Calculated properties

ωB97X-D3(BJ) predicts that gaseous WOBr3 (name: tribromooxotungsten) has a least positive Hirshfeld spin population of any bromine atom of 0.04 and a highest Hirshfeld spin population among the bromine atoms of 0.11.

ωB97X-D3(BJ) gives gaseous TiCpBr3⁻ (doublet, anion of: tribromo(cyclopentadienyl)titanium) a least positive Hirshfeld spin population of any bromine atom of 0.02 and a highest Hirshfeld spin population among the bromine atoms of 0.04.

ωB97X-D3(BJ) gives gaseous GeMeBr3⁺ (doublet, cation of: tribromo(methyl)germane) a least positive Hirshfeld spin population of any bromine atom of 0.00 and a highest Hirshfeld spin population among the bromine atoms of 0.50.

ωB97X-D3(BJ) predicts that gaseous TiCpBr3⁺ (doublet, cation of: tribromo(cyclopentadienyl)titanium) has a least positive Hirshfeld spin population of any bromine atom of 0.01 and a highest Hirshfeld spin population among the bromine atoms of 0.50.